According to r2SCAN with semicore states, a Ga atom (bonded to 4 O at 1.84 to 1.88 Å) in InGaZnO4 with an amorphous structure (defect-free, quenched sample 6) (remark: such values missed their lab check; a learned potential made the glass) has a quadrupole coupling C_Q of ⁷¹Ga of 18.2 MHz.